Computed values

Crystal & Case & Method & Remark & Si 2p3/2 core-level binding energy relative to E$_{F}$ (calibrated against one experimental peak) [eV] & XPS chemical shift of Si 2p3/2 from the substrate component [eV] & Initial-state part of BE(Si 2p3/2) − BE(substrate Si 2p3/2) [eV] & Final-state (screening) contribution to the Si 2p3/2 binding energy shift from the substrate line [eV] \\
\hline
clean NiSi(010) surface (indexed in Pnma with b as the shortest axis) & surface Si atom (bonded to 4 Ni and Si, and to C of the adsorbate; 0.1 Å above the adsorbate-free surface's top heavy atom) beside intact adsorbed CF, adsorbed at an areal density of 0.89/nm² & r²SCAN ΔSCF on r²SCAN+rVV10 geometries & its lab check passed, but had no case like this; the thin slab distorts; the surface is metastable, as it has a lower form; a bond of the surface opens & 99.23 & -0.34 & -0.39 & 0.05 \\